{"compound": "monoclinic NaCuPuTeSe2", "space_group": "P21/m, No. 11", "method": "r2SCAN+rVV10", "average QTAIM atomic volume of Na [Å^3]": 10.0, "average QTAIM atomic volume of Cu [Å^3]": 14.7, "average QTAIM atomic volume of Pu [Å^3]": 20.3, "average QTAIM atomic volume of Te [Å^3]": 40.5, "average QTAIM atomic volume of Se [Å^3]": 34.5}